First-principles data

When the point defect Zn_Ti⁰ in ZnTiF6 (space group Fm-3m, #225) (32-atom cell, μ_i = μ_i(pure element)) is calculated with LDA (remark: doubtful: a reported test of magnetic order or of stability may not show what is said of it), the E_form is 12.13 eV.
We ran HSE on the point defect v_O⁰ (next to 1 Mo and 1 Nb) in VNbMo2O10 (space group P4mm, #99) (28-atom cell, μ_i = μ_i(pure element)) (remark: doubtful: it includes the strain energy of another functional's geometry) and found that its E_form is 4.68 eV.